Calculated properties

CrCu₃Te₄ [P4̄3m, cubic] by HSE06 -> electronic density of states near the Fermi level (within about 0.2 eV) 0.296 states/eV per atom, spin polarisation of the electronic states near the Fermi level 5.22 %, largest on-site spin moment 3.064 μ_B
Co₃Cu₃Sn₂ [Pmmm, orthorhombic] by vdW-DF-cx -> electronic density of states near the Fermi level (within about 0.2 eV) 0.990 states/eV per atom, spin polarisation of the electronic states near the Fermi level -44.65 %, largest on-site spin moment 0.813 μ_B
Mg₃Cd₂HgTe₆ [Cm, monoclinic] by r²SCAN -> formation energy -0.7 eV/atom
spinel MgCr₂O₄ by PBEsol+DMFT (remark: not the ground state) -> largest local d moment surviving at long times in the paramagnet 2.912 μ_B, max. instantaneous d moment 3.051 μ_B
Fe2CrCSn [P4/mmm] by MACE-MPA-0 (machine-learned potential) -> B_0 157 GPa
RuCo₃NiAg₃ [P1, triclinic], P1 order with 47% unlike pairs by GGA-PBEsol -> net spin moment 0.8 μB/atom
In₅Ga₂P₆As [R3m, rhombohedral] by GGA-PBEsol -> cell volume per atom 24 Å³ per atom
HfSn2S4Se2 [C2/m] by PET-MAD-S 1.6+D3(BJ) (machine-learned potential) (remark: without LO-TO splitting) -> highest optical phonon frequency at Γ 335 cm⁻¹
MgCN₂ [R3̄m, rhombohedral], -3% uniaxial strain along [0001] by B3LYP -> computed smallest valence-to-conduction band gap at the same k-point 6.152 eV
Cs₂TeO₃ [P321, trigonal] by HSE06 -> computed smallest valence-to-conduction band gap at the same k-point 4.854 eV
Lu₃ScSb₄ [Pm3̄m, cubic], +3% uniaxial strain along [111] by LDA (remark: doubtful) -> E_strain 2.811 meV/atom
Au₂GaSn₂ [Cmc2₁, orthorhombic] by HSE12s -> computed E_gap 0.0 eV